Simulation summary

We ran rev-vdW-DF2 on Al/Rh-terminated RhAl(110) with adsorbed Al(CH3)2 and found that its shortest Al-Rh distance (adsorbate Al, surface Rh) is 2.41 Å, its nearest-neighbour distance from adsorbate Al to surface Al is 2.95 Å, its shortest C-Rh distance (adsorbate C, surface Rh) is 2.30 Å, its d_max(Al-C) within the adsorbate is 2.25 Å and its C–H bond length in the adsorbate is 1.10 Å.